compound, symmetry, system, theory, remark, ΔHf [eV atom⁻¹]
tetragonal Ir4CuAl5, "P4/mmm, tetragonal", -, SOGGA, doubtful: it includes the strain energy of another functional's geometry, -0.78
monoclinic Co8PdPtNi4, "Pm, monoclinic", -, PET-OMat-S (machine-learned potential), -, 0.05
orthorhombic Sr3TaN3, "Cmcm, orthorhombic", -, hybrid DFT (HSE06), -, -0.97
tetragonal Y4Ir3Au, "P4/mmm, tetragonal", -, MS2, -, -0.76
monoclinic Bi5SbS2Te7, "Cm, monoclinic", "2D slab, 1 layer", MACE-MPA-0+D3(BJ) (machine-learned potential), -, -0.17
tetragonal YCo2P2, "P4/nmm, tetragonal", -, SevenNet-0 (machine-learned potential), -, -1.04
In3GaTe4, -, 2D slab, vdW-DF-cx, doubtful: it includes the strain energy of another functional's geometry, -0.19
KMgSbCl6, P312, -, PBEsol+D3(BJ), doubtful: it relaxed to a cell whose proportions differ from the given one's by over 8%, -1.79